Task: estimate the DD-r²SCAN result for the point defect $\mathrm{Cd_{Si}}$ in 4H-carborundum (space group P6$_3$mc) (charge-state-specific ground-state geometry) (remark: its two charges lie on unlike sites or axes; not checked against measurements).
Answer: transition level ε(-/2-) measured from the VBM 1.64 eV, pressure coefficient of the (-1/-2) transition level relative to the valence band maximum 6 meV/GPa and ∂(E$_{CBM}$ − ε(-1/-2))/∂P -3 meV/GPa